{"formula": "gas-phase reaction ZnCl(OAc) → ZnCl + OAc", "xc": "CCSD(T)//PBE0-D3(BJ)", "remark": "not checked against measurements; the program warned about an electronic state", "enthalpy of bond dissociation at 298 K [kJ mol⁻¹]": 449.7}